At the DFT-r2SCAN level, monoclinic NiPd4Se (space group #12) (in the unit cell of Pd4PtSe) shows an average nearest-neighbor distance of 2.608 Å and a mean distance d_avg of the 14 nearest atoms from the Ni site of 2.923 Å.

According to DFT-r2SCAN, orthorhombic SnGaH5 (space group #71) has an electronic density of states near the Fermi level (within about 0.2 eV) of 0.158 states/eV per atom.